## amorphous SiO2 with 4.1 OH per nm², reaction [C4H10O3P]* + Mo(cht)(CO)3 → [C4H10O3P]Mo(cht)(CO)2* + CO (Mo(cht)(CO)3 = tricarbonyl(cycloheptatriene)molybdenum) at a full inhibitor layer of butylphosphonic acid (bound by BuPO3H2 + OH* → PC4H10O3* + H2O; 3.4 per nm²), less one molecule per cell,, 1.45 nm² cell, gas at 10 Pa
transition-state theory on r2SCAN+rVV10 results
remark: not checked against measurements; an unconfirmed saddle; one patch of a glass that a learned potential made; the slab has a lower form; with estimated vibrations
Ea(from adsorbed state, 250 °C) in the Arrhenius rate law: 1.25 eV
log10 of the frequency factor for reaction of the adsorbed molecule in s⁻¹ at 250 °C: 13.2
log10 of the rate constant from the adsorbed state in s⁻¹ at 250 °C: 1.2
decadic logarithm of the reverse reaction rate constant, k in s⁻¹, at 250 °C: 9.4
log10 of the probability of reaction per gas-surface collision at 250 °C: -11.7

## a-Si3N4 surface bearing 4.3 NH2 groups and 4.3 NH groups per nm², reaction N-H* + HfCp(OMe)3 → N-Hf(C5H5)(OMe)2* + MeOH (HfCp(OMe)3 = (cyclopentadienyl)trimethoxohafnium) at a full inhibitor layer of acetic acid (bound by AcOH + NH2* → C2H3O2* + NH3; 4.3 per nm²), 1.16 nm² cell, gas at 10 Pa
transition-state theory on ωB97M-V//r2SCAN+rVV10 results
remark: not checked against measurements; its edge-sharing tetrahedra may be unusually reactive; one patch of a glass that a learned potential made; the slab has a lower form; with estimated vibrations
Ea(from adsorbed state, 250 °C) in the Arrhenius rate law: 1.39 eV
log10 of the rate constant from the adsorbed state in s⁻¹ at 250 °C: -0.3
decadic logarithm of the reverse reaction rate constant, k in s⁻¹, at 250 °C: 9.1
log10 of the probability of reaction per gas-surface collision at 250 °C: -15.5